First-principles data

Compound & Space group & Functional & Mean atomic volume [Å^3/atom] \\
\hline
ZnSnO3 & R-3c & HSE06 & 11 \\